gaseous W(CO)5(NMe3)⁺, doublet, cation of: pentacarbonyl(trimethylamine)tungsten by ωB97X-D3(BJ) => charge on the W atom from Hirshfeld population analysis (HPA) 0.17 e, minimum Hirshfeld charge on a single CO ligand 0.08 e, most positive Hirshfeld fragment charge of any coordinated CO 0.10 e, Hirshfeld partial charge on NMe3 0.38 e, spin population (Hirshfeld) of the tungsten atom 0.63, minimum Hirshfeld spin population of an individual coordinated CO 0.06